First-principles data

C14H13N3O6 in P21 by r2SCAN+rVV10 => volume 9.6 Å³/atom